Simulation summary

With r²SCAN+rVV10, we obtain for a 5-atom In cluster on hydroxylated monoclinic HfO2(-111), with 2.3 terminal OH and 2.3 bridging OH per nm² (lowest heaped or upright form) a shortest In-In distance in the cluster of 2.80 Å, a shortest distance to a surface O atom of 2.30 Å, a Bader charge transfer from the cluster to the support (positive when the cluster loses electrons) of 0.66 e, a Hirshfeld-partitioned net spin moment on the supported cluster of 0.7 Bohr magnetons and an adhesion energy from a single-point free-cluster reference at the supported geometry (positive if bound) of 3.80 eV. Calculations on a 2-atom indium cluster adsorbed on the α-cristobalite SiO2(101) surface bearing 2.4 trimethylsiloxy and 2.4 OH groups per nm² (lowest flat-lying form) with r²SCAN+rVV10 (remark: may include a change of the surface itself; an atom lies within the surface; the flat form isn't level) yield a shortest In-In distance in the cluster of 3.02 Å, a shortest distance to a surface H atom of 2.74 Å, a Bader charge transfer from the cluster to the support (positive when the cluster loses electrons) of 0.20 e, a Hirshfeld-partitioned net spin moment on the supported cluster of 1.5 Bohr magnetons and an adhesion energy from a single-point free-cluster reference at the supported geometry (positive if bound) of 0.54 eV. Calculations on a supported In_6 cluster on bare RuO2(110) (lowest heaped or upright form) with DFT (PBEsol) (remark: the slab's magnetism may be an artefact) yield a shortest In-In distance in the cluster of 2.92 Å, a shortest distance to a surface O atom of 2.08 Å, a Bader charge transfer from the cluster to the support (positive when the cluster loses electrons) of 3.44 e, a Hirshfeld-partitioned net spin moment on the supported cluster of 0.0 Bohr magnetons and an adhesion energy from a single-point free-cluster reference at the supported geometry (positive if bound) of 9.38 eV.